Computed values

C-type Y2O3, vacancy–H complex (V_O–H_i), charge -1, C1 symmetry, local vibrational mode: the 3rd highest of 3 by RPBE at r²SCAN's lattice => harmonic wavenumber 993 cm-1
P-4m2 phase of InAlP2 in which cadmium substitutes for 12.5% of the indium atoms (1.4×10²¹ dopants per cm³), ordered alloy phase, periodic dopants in the neutral charge state, undoped r2SCAN lattice vectors, spin-orbit effects omitted by HSE06 on r²SCAN geometries (remark: not checked against measurements) => Fermi level below the valence band edge 0.287 eV, Fermi level below the conduction band edge 2.478 eV
pristine Cu(111), Al atom (bonded to C, and to 3 Cu of the surface) of intact adsorbed AlMe, areal coverage of 1.14 per square nanometer by RPBE ΔSCF on r²SCAN+rVV10 geometries (remark: not checked against measurements) => core-level Al 2p3/2 binding-energy shift (relative to Al bonded to C in gaseous AlMe, after adding the adsorbate-free surface's work function) -3.40 eV
amorphous Si2N2O with 1.7 NH2, 3.4 OH and 3.4 NH per nm², reaction NH2* + H2S → SH* + NH3 (surface group's replacement), 1.18 nm² cell by rev-vdW-DF2//r²SCAN+rVV10 (remark: not checked against measurements; a higher saddle may lie on the way; its edge-sharing tetrahedra may be unusually reactive; one patch of a glass that a learned potential made) => activation barrier (from the adsorbed state) 0.47 eV, transition-state energy (relative to the separated reactants) 0.06 eV
La_Si near the interface of SiO2 with the polar (0001) and (000-1) faces of 4H-SiC, 0.9 Å into the 4H-SiC from interface 2, the C face, (000-1), of 4H-SiC against SiO2, at a site bonded to 4 C, Fermi level at the VBM of 4H-SiC, against double hcp La and Si by DFT (r2SCAN) (remark: one site in one model; includes a wider rearrangement of the stack; not converged with the cell's size; its depth differs with its charge; not checked against measurements) => formation energy (charge -3) 9.46 eV
baddeleyite (ZrO2), Mg–H complex (Mg_Zr–H_i), charge state 0, total spin 1/2, approximate point group C1 by r²SCAN on HSE06 geometries (remark: this charge is never the stable one) => net spin on all the H atoms 0.00 electrons, net spin on all the Mg atoms 0.00 electrons, net spin on all the O atoms 1.03 electrons, net spin on all the Zr atoms -0.04 electrons
(101)-oriented alpha-cristobalite SiO2 with 4.9 Q3 Si-OH surface sites per nm², band of the bend of OH bonded to Si (mixed with the Si-O stretch of OH bonded to Si; motion of the slab's own bonds; the 3rd highest in wavenumber of 3 such; one mode per cell) at the reacting site after the step O-H* + Mo(NtBu)2(NMe2)2 → O-Mo(NtBu)2(NMe2)* + HNMe2, 1.6 nm² supercell by rev-vdW-DF2 (remark: such values missed their lab check in r2SCAN+rVV10; the product may have lower forms) => harmonic wavenumber 865 cm-1
Si–Br bond scission by OH⁻(aq) in the Si(SiH3)3–Br cluster representing a halogen-etched Si surface, etchant 1 mol dm⁻³, 1 additional explicit solvent water, direct route with no adduct by DLPNO-CCSD(T)/CBS//B3LYP-D4 plus ωB97M-V/SMD solvation (remark: this method missed its lab check; the change with temperature is unreliable; rough, as its top isn't a saddle; with so few waters the barrier may be far off) => log10 of the Eyring rate per bond in s⁻¹ (80 °C, 1 mol/L of etchant) 6.9
monoclinic HfO2, Lu–Li complex (Lu_Hf–Li_i), charge +1, spin 1/2, about C1 symmetry, nucleus: Lu with 7 O at 2.18 to 2.31 Å and 1 Li at 2.60 Å, part of the defect, 2.31 Å from the atom with the most spin by DD-PBE0 on HSE06 geometries (remark: the isotropic part lacks core polarization) => isotropic ¹⁷⁵Lu hyperfine coupling a -27.8 MHz, axial ¹⁷⁵Lu hyperfine coupling b (A∥ = a + 2b) 0.52 MHz
the reaction HCOOH* → COOH* + H* on Rh(211) precovered with 9.4 CO per nm², 1.07 nm² cell by RPBE//rev-vdW-DF2 (remark: the barrier may be too high, as the path starts above the reactants' lowest state; the reactant is unbound in this method, so this means little) => activation barrier from the adsorbed reactant 1.22 eV
Si(100)-(2×1) with two Br atoms per dimer, one at each end, C atom (in C2H6In; bonded to 3 H and In; one of 2 alike) of reacted InMe3 (split into C2H6BrIn (with Br from the slab, with no bond to the surface) and CH3 (on Si)), areal coverage of 0.85 per square nanometer by r²SCAN+rVV10 (remark: other products may be lower) => bond length C-H 1.09 Å, bond length C-In 2.14 Å, height above the adsorbate-free surface's top heavy atom 2.9 Å
N(CH3)2(ads) on (Co,Si)-terminated CoSi(100) (Si precoverage = 12.8 atoms/nm²), 1.17 nm² surface supercell by RPBE//rev-vdW-DF2 (remark: the same calculation in rev-vdW-DF2 missed its lab check on clean surfaces) => formation energy (against CH4(g), NH3(g) and H2(g)) 2.03 eV, change in adsorption energy from the clean surface (positive if weaker) 0.10 eV